Calculated properties

With r²SCAN, we obtain for CaGaH5 (P2_1) (+3% biaxial strain in the (001) plane, other dimensions held) a mean distance to the nearest neighbour of 1.820 Å, a shortest distance from H to its first shell of neighbours of 1.563 Å and a longest distance from H to its first shell of neighbours of 2.624 Å. With rVV10, we obtain for CaO4Br2 (Ccce) (on the lattice of SrO4Br2) (remark: without LO-TO splitting) a highest zone-center phonon of 660 cm⁻¹. Calculations on Sr2BiCl (R-3m) with AM05 yield a formation energy of -1.58 eV per atom. With N12, we obtain for ordered CdSe0.125Te0.875 (P-42m) a volume of 33.8 Å³ per atom. Calculations on CaMgIn2 (Fm-3m) with r2SCAN+D3(BJ) yield a formation energy of -0.40 eV per atom. Calculations on ordered CdS0.25Se0.5Te0.25 (Amm2) with r²SCAN yield a lattice constant a of 4.367 Å, a lattice constant b of 8.743 Å, a lattice constant c of 12.34 Å, a density of 5.407 g/cm³, a mean distance to the nearest neighbour of 2.625 Å and a mean distance from Cd to its 4 nearest neighbours of 2.678 Å. Calculations on ordered Cs1.5Rb0.5S (P-4m2) (at 0.5 GPa) with HSE06 yield a computed band gap of 2.84 eV. With r2SCAN-L, we obtain for Ta2Nb3V (R-3m) a formation energy of 0.08 eV per atom. With GGA-PBEsol, we obtain for Y2LuInO (P4/mmm) a volume of 20.6 Å³ per atom. With DD-PBE0, we obtain for InSbO3 (R3m) (at 4.5 GPa) a computed smallest direct gap of 5.556 eV. With r²SCAN, we obtain for W2CrSe4Te2 (P3m1) (remark: not the ground state; doubtful) a hole mass (harmonic mean over directions) of 1.485 m_e. Calculations on ordered Sc0.75In0.25N (Pm-3m) (at 1.5 GPa) with GW (G0W0 from HSE06) yield a computed smallest direct gap of 1.650 eV.